Computed values

Compound & Theory & Remark & Refractive index at 1550 nm \\
\hline
amorphous GeSiSbTe (atomic ratio Ge:Si:Sb:Te = 6:11:6:77) & r²SCAN with HSE06's shift & a learned potential made the glass & 4.287 \\
amorphous SbSeS (atomic ratio Sb:Se:S = 40:23:37) & r²SCAN with HSE06's shift & a learned potential made the glass & 2.981 \\